WC run on orthorhombic Ba2OI2 (Cmmm), +1% uniaxial strain along [010] finished: volume = 34 Å³ per atom
DFT (PBE) run on rhombohedral ScInO3 (R32) finished: mean electron mass = 0.34 electron masses
DFT (PBEsol) run on Bi2Se (I41/amd) finished: density = 8.781 g/cm³, mean distance to the nearest neighbour = 2.938 Å, lattice constant a = 8.169 Å, lattice constant c = 5.633 Å, mean distance from the Bi site to its 6 nearest neighbours = 3.121 Å
SevenNet-l3i5 (machine-learned potential) run on trigonal Sn2GeC (P3m1) finished: elastic constant C44 = 17.83 GPa, Poisson's ratio (Hill average) = 0.366, Vickers hardness (empirical estimate) = 3.131 GPa, longitudinal speed of sound in a polycrystal = 4.096 km/s, transverse speed of sound in a polycrystal = 1.881 km/s, elastic Debye temperature = 222.5 K